DFT results

With HSE06, we obtain for InAl$_2$NP$_2$(100) surface (Imm2) (5.6 Å thick film) a conduction band minimum below the vacuum level of 4.19 eV.
With r2SCAN+SOC, we obtain for an isolated sheet of TaGaOCl4 a conduction band minimum below the vacuum level of 5.00 eV.
Calculations on the (110) surface of MgBeSe2 (I-42d) (6.0 Å film) with MS1 yield a conduction band minimum below the vacuum level of 3.10 eV.
With vdW-DF3-opt2, we obtain for Pb$_4$SnSTe$_4$(010) surface (Cm) (9.1 Å thick film) a conduction band minimum below the vacuum level of 4.09 eV.
Calculations on the (100) surface of RbMoPO5Cl (No. 129) (9.7 Å film) with LDA yield a conduction band minimum below the vacuum level of 4.79 eV.
With HSE12, we obtain for a two-dimensional (2D) nanosheet of PdGeS$_3$ (Cmc2$_1$) (layer count 1) a conduction band minimum below the vacuum level of 4.33 eV.
Calculations on the (010) surface of Cs2CaClI3 (Immm) (15.1 Å film) with r2SCAN yield a conduction band minimum below the vacuum level of 1.30 eV.
Calculations on perovskite CaPbO$_3$(001) surface (5.7 Å thick film) with r2SCAN+rVV10 yield a conduction band minimum below the vacuum level of 4.18 eV.
With r2SCAN, we obtain for CdZn$_4$SeTe$_4$(100) surface (Imm2) (6.4 Å thick film) a conduction band minimum below the vacuum level of 3.51 eV.
Calculations on Ba$_2$Sn$_3$O$_8$(110) surface (C2/m) (11.4 Å thick film) with HSE06 yield a conduction band minimum below the vacuum level of 2.29 eV.
With r2SCAN, we obtain for the (11-20) surface of corundum-type Ti2O3 (R-3c) (10.1 Å film) a conduction band minimum below the vacuum level of 3.74 eV.
With WC, we obtain for RbNaS(100) surface (P4/nmm) (11.6 Å thick film) a conduction band minimum below the vacuum level of 1.77 eV.
Calculations on a two-dimensional (2D) nanosheet of ordered WSe$_{1.5}$Te$_{0.5}$ (Pm) (layer count 1) with HSE06+D3(BJ) (remark: doubtful) yield a conduction band minimum below the vacuum level of 5.03 eV.
Calculations on SiS$_2$(100) surface (Pna2$_1$) (11.7 Å thick film) with optB88-vdW yield a conduction band minimum below the vacuum level of 5.14 eV.
Calculations on Cd$_3$ZnSTe$_3$(11-20) surface (R3m) (11.0 Å thick film) with optPBE-vdW yield a conduction band minimum below the vacuum level of 4.29 eV.
With OFR2, we obtain for CdO(11-20) surface (P6$_3$/mmc) (9.6 Å thick film) a conduction band minimum below the vacuum level of 4.97 eV.
Calculations on Tl$_2$MnSnCl$_6$(10-10) surface (R-3) (8.6 Å thick film) with r2SCAN (remark: not the ground state) yield a conduction band minimum below the vacuum level of 2.92 eV.
Calculations on Zn$_4$SSe$_2$Te(11-20) surface (R3m) (6.0 Å thick film) with r2SCAN+D3(BJ) yield a conduction band minimum below the vacuum level of 3.48 eV.
Calculations on the (010) surface of MgZn2S2Se (Imm2) (11.8 Å film) with r2SCAN+D3(BJ)-ATM yield a conduction band minimum below the vacuum level of 3.45 eV.
Calculations on Sr$_2$Zn$_3$O$_5$(010) surface (Immm) (4.2 Å thick film) with HSE12s yield a conduction band minimum below the vacuum level of 2.40 eV.
Calculations on KYTe$_2$(10-10) surface (R-3m) (7.7 Å thick film) with PBEsol yield a conduction band minimum below the vacuum level of 4.06 eV.
Calculations on GaAl$_4$N$_2$As$_3$(11-20) surface (R3m) (7.3 Å thick film) with r2SCAN (remark: doubtful: the cells may differ in a second way, such as a distortion that only some of them made, so their differences needn't come from the stated change) yield a conduction band minimum below the vacuum level of 3.50 eV.
Calculations on Rb$_2$SrSnTe$_4$(100) surface (I-42m) (13.0 Å thick film) with PBEsol yield a conduction band minimum below the vacuum level of 4.01 eV.
Calculations on a film with its surfaces parallel to the (010) planes of BeZnTe$_2$ (film thickness ca. 8 Å, Miller–Bravais indices {11-20} in the hexagonal parent, S substitution at the outermost Te positions) with HSE06 yield a conduction band minimum below the vacuum level of 2.87 eV.
With PBEsol, we obtain for CsRbZn$_2$P$_2$(11-20) surface (P-3m1) (4.1 Å thick film) a conduction band minimum below the vacuum level of 1.57 eV.
With HSE06, we obtain for the (110) surface of Cu2O3 (Fdd2) (11.2 Å film) a conduction band minimum below the vacuum level of 7.31 eV.
Calculations on the (100) surface of HgZn4S3Se2 (Imm2) (3.9 Å film) with HISS yield a conduction band minimum below the vacuum level of 3.30 eV.
Calculations on CsCrSe$_2$(11-20) surface (R-3m) (7.7 Å thick film) with HISS yield a conduction band minimum below the vacuum level of 2.69 eV.
Calculations on a two-dimensional (2D) nanosheet of TeAsI (P2$_1$/m) (N = 3 layers) with rVV10 yield a conduction band minimum below the vacuum level of 4.62 eV.
With HSE06, we obtain for a film with its surfaces parallel to the (010) planes of HCdOF (~11 Å thick, indexed on the ordered crystal's axes, outermost F replaced by Cl) a conduction band minimum below the vacuum level of 4.76 eV.
With HISS, we obtain for corundum-type V$_2$O$_3$(10-11) surface (4.0 Å thick film) (remark: doubtful) a conduction band minimum below the vacuum level of 4.00 eV.
With HSE06, we obtain for ordered Sc$_{0.2}$In$_{0.8}$N(010) surface (Cm) (3.5 Å thick film) a conduction band minimum below the vacuum level of 3.23 eV.